* NaCuZr2F11 (No. 2): r2SCAN meta-GGA RMS atomic displacement (Na, a axis, 298 K) 0.116 Å, square root of the b-axis mean-square displacement of Na at 298 K 0.128 Å, square root of the c-axis mean-square displacement (MSD) of Na at 298 K 0.191 Å, RMS atomic displacement (Cu, a axis, 298 K) 0.084 Å, square root of the b-axis mean-square displacement of Cu at 298 K 0.099 Å, square root of the c-axis mean-square displacement (MSD) of Cu at 298 K 0.085 Å
* o-LuMnO3: r2SCAN+U RMS atomic displacement (O, a axis, 298 K) 0.077 Å, square root of the b-axis mean-square displacement of O at 298 K 0.078 Å, square root of the c-axis mean-square displacement (MSD) of O at 298 K 0.074 Å
* GaAsO4 (No. 109): r2SCAN meta-GGA square root of the c-axis mean-square displacement (MSD) of Ga at 298 K 0.049 Å, root mean square atomic displacement (Ga, ⊥ c, 298 K) 0.063 Å, square root of the c-axis mean-square displacement (MSD) of As at 298 K 0.045 Å, root mean square atomic displacement (As, ⊥ c, 298 K) 0.059 Å, square root of the c-axis mean-square displacement (MSD) of O at 298 K 0.057 Å, root mean square atomic displacement (O, ⊥ c, 298 K) 0.072 Å
* huntite-type TbAl3(BO3)4: r2SCAN meta-GGA square root of the c-axis mean-square displacement (MSD) of Tb at 298 K 0.070 Å, root mean square atomic displacement (Tb, ⊥ c, 298 K) 0.072 Å, square root of the c-axis mean-square displacement (MSD) of Al at 298 K 0.061 Å, root mean square atomic displacement (Al, ⊥ c, 298 K) 0.057 Å, square root of the c-axis mean-square displacement (MSD) of B at 298 K 0.071 Å, root mean square atomic displacement (B, ⊥ c, 298 K) 0.059 Å
* Ca3CuIrO6 (No. 15): r2SCAN meta-GGA RMS atomic displacement (Ir, a axis, 298 K) 0.059 Å, square root of the b-axis mean-square displacement of Ir at 298 K 0.061 Å, square root of the c-axis mean-square displacement (MSD) of Ir at 298 K 0.055 Å, RMS atomic displacement (O, a axis, 298 K) 0.088 Å, square root of the b-axis mean-square displacement of O at 298 K 0.102 Å, square root of the c-axis mean-square displacement (MSD) of O at 298 K 0.082 Å
* CuAl3P2Se2 (No. 115): r2SCAN meta-GGA square root of the c-axis mean-square displacement (MSD) of Cu at 298 K 0.128 Å, root mean square atomic displacement (Cu, ⊥ c, 298 K) 0.127 Å, square root of the c-axis mean-square displacement (MSD) of Al at 298 K 0.090 Å, root mean square atomic displacement (Al, ⊥ c, 298 K) 0.087 Å, square root of the c-axis mean-square displacement (MSD) of P at 298 K 0.084 Å, root mean square atomic displacement (P, ⊥ c, 298 K) 0.081 Å
* Sr4MgSi2N6 (No. 70): r2SCAN meta-GGA RMS atomic displacement (Si, a axis, 298 K) 0.065 Å, square root of the b-axis mean-square displacement of Si at 298 K 0.070 Å, square root of the c-axis mean-square displacement (MSD) of Si at 298 K 0.067 Å, RMS atomic displacement (N, a axis, 298 K) 0.079 Å, square root of the b-axis mean-square displacement of N at 298 K 0.089 Å, square root of the c-axis mean-square displacement (MSD) of N at 298 K 0.094 Å
* PbSO3 (No. 11): r2SCAN meta-GGA RMS atomic displacement (Pb, a axis, 298 K) 0.120 Å, square root of the b-axis mean-square displacement of Pb at 298 K 0.130 Å, square root of the c-axis mean-square displacement (MSD) of Pb at 298 K 0.121 Å, RMS atomic displacement (S, a axis, 298 K) 0.091 Å, square root of the b-axis mean-square displacement of S at 298 K 0.105 Å, square root of the c-axis mean-square displacement (MSD) of S at 298 K 0.096 Å
* Y2ScIn3Se6 (C2/m): r2SCAN+rVV10 RMS atomic displacement (In, a axis, 298 K) 0.163 Å, square root of the b-axis mean-square displacement of In at 298 K 0.163 Å, square root of the c-axis mean-square displacement (MSD) of In at 298 K 0.223 Å, RMS atomic displacement (Se, a axis, 298 K) 0.101 Å, square root of the b-axis mean-square displacement of Se at 298 K 0.102 Å, square root of the c-axis mean-square displacement (MSD) of Se at 298 K 0.112 Å
* hexagonal YGaO3 (P63cm): r2SCAN meta-GGA square root of the c-axis mean-square displacement (MSD) of Y at 298 K 0.069 Å, root mean square atomic displacement (Y, ⊥ c, 298 K) 0.057 Å, square root of the c-axis mean-square displacement (MSD) of Ga at 298 K 0.053 Å, root mean square atomic displacement (Ga, ⊥ c, 298 K) 0.069 Å, square root of the c-axis mean-square displacement (MSD) of O at 298 K 0.067 Å, root mean square atomic displacement (O, ⊥ c, 298 K) 0.073 Å
* Ba3CoSb2O9 (No. 194): r2SCAN+U square root of the c-axis mean-square displacement (MSD) of Ba at 298 K 0.094 Å, root mean square atomic displacement (Ba, ⊥ c, 298 K) 0.084 Å, square root of the c-axis mean-square displacement (MSD) of Co at 298 K 0.072 Å, root mean square atomic displacement (Co, ⊥ c, 298 K) 0.071 Å, square root of the c-axis mean-square displacement (MSD) of Sb at 298 K 0.059 Å, root mean square atomic displacement (Sb, ⊥ c, 298 K) 0.064 Å
* MgCrO4 (No. 12): r2SCAN meta-GGA RMS atomic displacement (O, a axis, 298 K) 0.125 Å, square root of the b-axis mean-square displacement of O at 298 K 0.134 Å, square root of the c-axis mean-square displacement (MSD) of O at 298 K 0.108 Å
* delafossite CuAlO2 (No. 166): r2SCAN meta-GGA square root of the c-axis mean-square displacement (MSD) of Cu at 298 K 0.054 Å, root mean square atomic displacement (Cu, ⊥ c, 298 K) 0.098 Å, square root of the c-axis mean-square displacement (MSD) of Al at 298 K 0.063 Å, root mean square atomic displacement (Al, ⊥ c, 298 K) 0.055 Å, square root of the c-axis mean-square displacement (MSD) of O at 298 K 0.058 Å, root mean square atomic displacement (O, ⊥ c, 298 K) 0.064 Å
* Na2Ti3Cl8 (C2/m): r2SCAN+U RMS atomic displacement (Cl, a axis, 298 K) 0.135 Å, square root of the b-axis mean-square displacement of Cl at 298 K 0.137 Å, square root of the c-axis mean-square displacement (MSD) of Cl at 298 K 0.136 Å
* LaCoGe2 (No. 63): r2SCAN meta-GGA RMS atomic displacement (Ge, a axis, 298 K) 0.096 Å, square root of the b-axis mean-square displacement of Ge at 298 K 0.077 Å, square root of the c-axis mean-square displacement (MSD) of Ge at 298 K 0.080 Å
* Ba2MnTiO6 (No. 166): r2SCAN+U square root of the c-axis mean-square displacement (MSD) of Ba at 298 K 0.083 Å, root mean square atomic displacement (Ba, ⊥ c, 298 K) 0.073 Å, square root of the c-axis mean-square displacement (MSD) of Mn at 298 K 0.055 Å, root mean square atomic displacement (Mn, ⊥ c, 298 K) 0.059 Å, square root of the c-axis mean-square displacement (MSD) of Ti at 298 K 0.059 Å, root mean square atomic displacement (Ti, ⊥ c, 298 K) 0.063 Å